Compound, System, Theory, Remark, C_Q(¹¹⁵In) [MHz]
amorphous InGaZnO4 quenched at 270 K/ps, "In atom (bonded to 6 O; to 5 O without the defect; 2.48 Å from the defect) at interstitial H (charge -1; as a hydroxyl; nearest metals Zn at 2.3 Å, In at 2.5 Å, In at 2.6 Å, In at 2.7 Å and In at 2.9 Å)", HSE06 on r2SCAN geometries, "such values missed their lab check, which had only other elements; a learned potential made the glass; metals trap two of the electrons, and in HSE06 such forms are almost never as stable as charge +1", 160